## W(110)-electrode/monoclinic HfO$_2$(010)/W(110)-electrode structure, Hf atom (bonded to 5 O at 2.08 to 2.17 Å and 1 W at 3.18 Å; 4.3 Å from the defect's centre; 3.0 Å into the monoclinic HfO2(010) from the electrode's outer plane) at C on O's site (1.4 Å outside the electrode's outer plane) in a stack
LAK ΔSCF on r2SCAN geometries results
remark: atoms' shifts narrowly missed their lab check; one small model of the interface; atoms move off their sites; a final state screened by an electron from the metal, up to 1 eV under the poorly screened one; the oxide's binding energies are probably too high
difference of the Hf 4f binding energy from that of gaseous HfF4 (the solid's counted from the Fermi level, and the gas's from the vacuum level): -8.79 eV